First-principles data

r2SCAN gives the (001) surface plane of BaY<sub>2</sub>CuO<sub>5</sub> (Y211) (Pnma) (Ba termination above O, from the bulk band edges) an electron affinity of 2.26 eV.
HSE06 gives the (001) surface plane of ReOF<sub>4</sub> (rhenium(VI) oxytetrafluoride) (C2/c) (O termination above F and ReF<sub>2</sub>, from the bulk band edges) an electron affinity of 4.90 eV.